We ran r2SCAN on V_O near the a-SiO2/a-InGaZnO4 interface (6.4 Å into the a-InGaZnO4 from interface 1) (remark: one site in one model; shallow levels aren't counted; a nearby site is lower; a lower state of another sort isn't counted; a lower structure may be missing) and found that its stable charge across the gap of amorphous InGaZnO4 is 2 e.